[r2SCAN+rVV10] rhombohedral GdThAs2 in R-3m: per-atom electron population of the occupied As(4s) states = 1.5, occupied As 4s band centre relative to EF = -10.99 eV, per-atom electron population of the occupied As(4p) states = 3.7, occupied As 4p band centre relative to EF = -3.04 eV
[r²SCAN] tetragonal ZrAu2Al2 in P4/nmm: mean atoms-in-molecules (AIM) basin volume for Zr = 16.6 Å^3, mean atoms-in-molecules (AIM) basin volume for Au = 29.8 Å^3, mean atoms-in-molecules (AIM) basin volume for Al = 7.3 Å^3